{"compound": "Au2Cu3NiBi2", "space_group": "Amm2", "method": "PBEsol", "lowest optical-branch frequency at the BZ center (negative for an imaginary mode) [cm-1]": 22.47}
{"compound": "GaY3O6", "space_group": "Cmc2_1, #36", "system": "under 5 GPa", "method": "HSE06", "lowest photon energy hν with α ≥ 10 μm⁻¹ [eV]": 6.403, "reflectance (589 nm) [%]": 9.884, "refractive index n (λ = 589 nm)": 1.917, "optical extinction coefficient at a wavelength of 589 nm": 0.000, "refractive index n (λ = 193 nm)": 2.393, "optical extinction coefficient at a wavelength of 193 nm": 0.156}
{"compound": "Zn3Sn3Se5Te", "space_group": "P4mm, #99", "method": "BLYP", "density of states within about 0.4 eV of the Fermi energy [states/eV per atom]": 0.197}
{"compound": "D022-type AlNi3", "method": "PBEsol+DMFT", "largest persistent d-electron local moment in the paramagnet [μ_B]": 0.204, "maximum short-time (τ = 0) d-shell moment [μ_B]": 1.012, "ratio of the quasiparticle effective mass to the band mass": 1.645}
{"compound": "SrBa4O5", "space_group": "C2/m", "method": "PBEsol", "avg. NN distance at the Ba site (6 neighbors) [Å]": 2.733}
{"compound": "PtPdHf10", "space_group": "C2/m, #12", "method": "TM", "density of states within about 0.4 eV of the Fermi energy [states/eV per atom]": 1.124}
{"compound": "HgLiKAs", "space_group": "R3m, #160", "method": "HSE06", "calculated E_gap [eV]": 0.0}
{"compound": "In5AlGa2PAs7", "space_group": "Pm", "system": "-4.5% biaxial strain in the (100) plane", "method": "PET-MAD-S 1.6 (machine-learned potential)", "energy difference ΔE with respect to the unstrained lattice [meV/atom]": 40.69, "⟨σ∥⟩ (tension positive) [GPa]": -5.778}